{"compound": "Pd6 Sc1 Ti1", "space_group": "P4/mmm", "system": "Ag-for-Pd substitution (next to 8 Pd and 4 Ti), site fraction 1/24", "method": "BEEF-vdW", "remark": "doubtful", "near-Fermi-level density of states (DOS, window half-width ≈ 0.4 eV) [states/eV per atom]": 0.390}